DFT results

HfO2 (space group Pca21), La on Hf's site, charge 0, spin 1/2, about C1 symmetry by r2SCAN on HSE06 geometries (remark: a lower, rearranged state exists; the electron may be partly the host's own) → net unpaired spin on all hafnium atoms combined -0.02 electrons, net unpaired spin on all lanthanum atoms combined 0.03 electrons, net unpaired spin on all oxygen atoms combined 0.99 electrons